Computed values

Calculations on HfSe2(001) (space group #14) (d_slab = 9.7 Å) with DFT (PBEsol) yield a surface energy per unit area of 0.74 J m⁻².

Calculations on LiAsSe2(110) (space group #12) (d_slab = 10.8 Å) with MACE-MPA-0 (machine-learned potential) yield a surface energy per unit area of 0.07 J m⁻².

Calculations on the (100) surface of IrSbTe (space group Pca21) (6.4 Å film) with DFT (PBE) (remark: doubtful: it includes the strain energy of another functional's geometry) yield a surface energy per unit area of 0.88 J m⁻².

With DFT (LDA), we obtain for the (10-10) surface of wurtzite InN (space group P63mc) (9.2 Å film) (remark: doubtful: it includes the strain energy of another functional's geometry) a surface energy per unit area of 1.43 J m⁻².

With DFT (PBEsol), we obtain for Pb4GeSeTe4(11-20) (space group #160) (d_slab = 6.6 Å) a surface energy per unit area of 0.44 J m⁻².

Calculations on Pb3Sn(0001) (space group #194) (d_slab = 5.6 Å) with CHGNet 0.3.0 (machine-learned potential) yield a surface energy per unit area of 0.14 J m⁻².

With DFT (PBE), we obtain for the (010) surface of InGa2Sb3 (space group Imm2) (13.5 Å film) a surface energy per unit area of 0.42 J m⁻².

With PET-OMAD-S (machine-learned potential), we obtain for LaAlH6(11-20) (space group #166) (d_slab = 16.1 Å) a surface energy per unit area of 0.24 J m⁻².